First-principles data

At the r²SCAN level, monoclinic (P21/c) HfO2 with Lu on 18.8% of the cation sites and compensating vacancies on 4.69% of the O sites (stress-free, one quasi-random Hf26Lu6O61 cell) (remark: not checked against measurements) shows a shortest edge of the pseudocubic cell of 5.174 Å, a middle edge of the pseudocubic cell of 5.191 Å and a longest edge of the pseudocubic cell of 5.324 Å.
At the LDA level, monoclinic (P21/c) HfO2 with Si on 3.12% of the cation sites (stress-free, one quasi-random Hf31SiO64 cell) (remark: not checked against measurements) shows a shortest edge of the pseudocubic cell of 5.036 Å, a middle edge of the pseudocubic cell of 5.111 Å and a longest edge of the pseudocubic cell of 5.227 Å.
At the PBEsol level, monoclinic (P21/c) ZrO2 with Y on 18.8% of the cation sites and compensating vacancies on 4.69% of the O sites (stress-free, one quasi-random Zr26Y6O61 cell) shows a shortest edge of the pseudocubic cell of 5.198 Å, a middle edge of the pseudocubic cell of 5.225 Å and a longest edge of the pseudocubic cell of 5.334 Å.
According to r2SCAN+rVV10, Y,Ta co-doped antipolar orthorhombic Pbca HfO2 with 3.12% Y and 3.12% Ta on the cation sites (σ = 0, single SQS configuration, Hf30YTaO64) (remark: not checked against measurements) has a shortest edge of the pseudocubic cell of 4.997 Å, a middle edge of the pseudocubic cell of 5.053 Å and a longest edge of the pseudocubic cell of 5.223 Å.
At the LDA level, Hf0.5Zr0.5O2:Al (18.8 cat%) in the monoclinic P21/c phase with compensating V_O on 4.69% of sites (σ = 0, single SQS configuration, Hf13Zr13Al6O61) (remark: not checked against measurements) shows a shortest edge of the pseudocubic cell of 4.993 Å, a middle edge of the pseudocubic cell of 5.082 Å and a longest edge of the pseudocubic cell of 5.149 Å.
At the LDA level, t-HfO2:Y (P42/nmc) with 6.25% Y on the cation sublattice and 1.56% charge-compensating V_O on the O sublattice (polar-phase (111) in-plane lattice, ε∥ = 0%, this phase in its lowest-energy epitaxial orientation, single quasirandom Hf30Y2O63 supercell) (remark: not checked against measurements) shows a shortest edge of the pseudocubic cell of 5.026 Å, a middle edge of the pseudocubic cell of 5.036 Å and a longest edge of the pseudocubic cell of 5.096 Å.
According to r²SCAN, Ge-doped antipolar orthorhombic Pbca HfO2 with 18.8% of the cation sites occupied by Ge (σ = 0, single SQS configuration, Hf26Ge6O64) (remark: not checked against measurements) has a shortest edge of the pseudocubic cell of 4.979 Å, a middle edge of the pseudocubic cell of 5.039 Å and a longest edge of the pseudocubic cell of 5.181 Å.
According to r²SCAN, yttrium and fluorine co-doped monoclinic HfO2 (P21/c) with cation-site and anion-site dopant fractions of 6.25% and 3.12% respectively (σ = 0, single SQS configuration, Hf30Y2O62F2) (remark: not checked against measurements) has a shortest edge of the pseudocubic cell of 5.142 Å, a middle edge of the pseudocubic cell of 5.190 Å and a longest edge of the pseudocubic cell of 5.320 Å.
According to PBEsol, antipolar orthorhombic (Pbca) Hf0.5Zr0.5O2 with Gd on 6.25% of the cation sites and compensating vacancies on 1.56% of the O sites (clamped to the polar phase's (111) plane at +3% biaxial strain, in its own lowest orientation, one quasi-random Hf15Zr15Gd2O63 cell) (remark: not checked against measurements) has a shortest edge of the pseudocubic cell of 5.123 Å, a middle edge of the pseudocubic cell of 5.124 Å and a longest edge of the pseudocubic cell of 5.301 Å.
According to PBEsol, monoclinic (P21/c) HfO2 with Si on 3.12% of the cation sites and Ti on 3.12% of the cation sites (stress-free, one quasi-random Hf30SiTiO64 cell) (remark: not checked against measurements) has a shortest edge of the pseudocubic cell of 5.077 Å, a middle edge of the pseudocubic cell of 5.138 Å and a longest edge of the pseudocubic cell of 5.280 Å.
According to PBEsol, Ge-substituted ZrO2 with the tetragonal P42/nmc structure and an Ge cation fraction of 3.12% (σ = 0, single SQS configuration, Zr31GeO64) (remark: not checked against measurements) has a shortest edge of the pseudocubic cell of 5.066 Å, a middle edge of the pseudocubic cell of 5.066 Å and a longest edge of the pseudocubic cell of 5.171 Å.
According to LDA, calcium-doped HfO2 in the polar Pca2_1 phase, Ca on 3.12% of cation sites with compensating V_O on 1.56% of O sites (polar-phase (111) in-plane lattice, ε∥ = -2%, this phase in its lowest-energy epitaxial orientation, single quasirandom Hf31CaO63 supercell) (remark: not checked against measurements) has a shortest edge of the pseudocubic cell of 4.949 Å, a middle edge of the pseudocubic cell of 4.986 Å and a longest edge of the pseudocubic cell of 5.141 Å.